We ran HSE06 on a neutral magnesium vacancy in MgBaSi (Pnma) (24-site supercell) and found that its calculated widest gap near the Fermi level is 0.356 eV and its calculated gap between filled and empty levels is 0.000 eV.

We ran HSE06 on ordered LaTa0.5Nb0.5O4 (Cm) and found that its mean distance from Ta to its 6 nearest neighbours is 1.985 Å and its mean distance from Nb to its 6 nearest neighbours is 1.982 Å.

When Rh6LaSi4 (P-6m2) is calculated with TM, the density of states within about 0.4 eV of the Fermi level is 0.369 states/eV per atom.

When a (010) slab of Pt2RhGe4 (C2/m) (5.0-Å-thick slab) is calculated with WC, the calculated band gap is 0.0 eV.

We ran r2SCAN+rVV10 on a neutral selenium vacancy (site 3 of 3) in WTaSSe3 (P-6m2) (36-atom simulation cell, with respect to the elemental phases) and found that its formation energy is 3.5 eV.

We ran HSE06 on neutral antisite palladium on the molybdenum sublattice in PdPt6Mo (P4/mmm) (32-site supercell) and found that its density of states within about 0.4 eV of the Fermi level is 0.810 states/eV per atom.

When a (11-20) slab of TiBaF6 (R-3m) (7.4-Å-thick slab) is calculated with HISS+SOC, the calculated smallest direct gap is 8.158 eV.

When tungsten incorporated on the platinum sublattice in CoPtO2 (R-3m) (1 of 7 replaced) is calculated with PBEsol, the density of states within about 0.4 eV of the Fermi level is 0.423 states/eV per atom, the spin polarisation near the Fermi level is 10.68 % and the net spin moment of the cell is 1.299 μB.

When a (100) slab of Ga3PtLa (I4mm) (10.8-Å-thick slab) is calculated with BEEF-vdW, the density of states within about 0.2 eV of the Fermi level is 0.606 states/eV per atom.

When Sc substituting for Ta (4-fold site) in Ta2W2S7Te (P1) (1 in 4) is calculated with rVV10 (remark: doubtful: it relaxed to a cell whose proportions differ from the given one's by over 8%), the density of states within about 0.4 eV of the Fermi level is 0.479 states/eV per atom.

We ran LC-ωPBE on Bi4SnS7 (Cm) (remark: doubtful: the k-mesh, or the interpolation on it, may be too coarse) and found that its calculated band gap is 5.1 eV.

We ran HSE06+D3(BJ) on an isolated sheet of TaScO4 (P2/m) (3-layer stack) and found that its electron affinity is 4.0 eV.

We ran HSE06 on Ta2SnSe4 (Cm) and found that its density of states within about 0.4 eV of the Fermi level is 0.310 states/eV per atom.

We ran r2SCAN on BaLaNiO4 (Cmcm) and found that its density of states within about 0.4 eV of the Fermi level is 0.155 states/eV per atom.

When the (101) surface of Ba4CaZn (P4/mmm) (8.0 Å film) is calculated with AM05, the density of states within about 0.2 eV of the Fermi level is 1.308 states/eV per atom.

When Mn substituting for Fe in WFeCo2 (P4/mmm) (1 in 8) is calculated with r2SCAN+rVV10 (remark: doubtful: the cells may be in different spin or electronic states, so their differences needn't come from the stated change), the substitution energy is -2.2 eV.